DFT (r2SCAN) gives In3ZnPd2La3 (P-62m, No. 189) a ħω_p (intraband, unscreened) of 2.76 eV, an unscreened plasma energy (minimum over polarisation directions) of 2.18 eV, a lowest bulk plasmon energy of 11.95 eV, a plasmonic quality factor −ε1/ε2 at 633 nm of 0.20, a solar absorptance of an opaque sample of 42 % and a daylight transmission at 10 nm thickness of 24 %.
DFT (r2SCAN) predicts that AgZr2C (Cmcm, No. 63) has a spectral width of the hyperbolic regime of 0.00 eV and an average interband dielectric loss factor ε″ over the 800–2500 nm band of 30.
DFT (r2SCAN) gives Zn5AuCa6 (Cmmm, No. 65) an average net Bader charge per Ca atom of 1.31 e, an average net Bader charge per Au atom of -1.74 e and an average net Bader charge per Zn atom of -1.22 e.
DFT (r2SCAN) gives Ti3C (Immm, No. 71) an interband imaginary permittivity ε″ at 0.5 eV of 27, an interband imaginary permittivity ε″ at 0.75 eV of 23, an interband imaginary permittivity ε″ at 1 eV of 28, an interband imaginary permittivity ε″ at 1.25 eV of 25, an interband imaginary permittivity ε″ at 1.5 eV of 22 and an interband imaginary permittivity ε″ at 2 eV of 17.
r²SCAN+rVV10 predicts that C22H28I2N4O2PtS2 (P-1, No. 2) has a C 2p PDOS per atom integrated over occupied states of 2.7, a band center ε_2p − E_VBM of occupied C states of -5.09 eV, an O 2p PDOS per atom integrated over occupied states of 4.6, a band center ε_2p − E_VBM of occupied O states of -3.96 eV, a S 3p PDOS per atom integrated over occupied states of 4.2 and a band center ε_3p − E_VBM of occupied S states of -2.84 eV.
hybrid DFT (HSE06) predicts that HfYBa2O6 (Fm-3m, No. 225) has a calculated energy gap for one spin direction of 6.31 eV.
r²SCAN+rVV10 shifted to the HSE06 gap predicts that ZrSe2 (zirconium diselenide) (I4/m, No. 87) has a n⊥c (λ = 589 nm) of 3.92 and a nc(589 nm) of 4.66.
DFT (r2SCAN) gives Zr3Al2O (P4132) a perceptual lightness L* of 77, a colour parameter a* of 0.00, a yellowness (b*) of 1 and a CIELAB chroma C* of 1.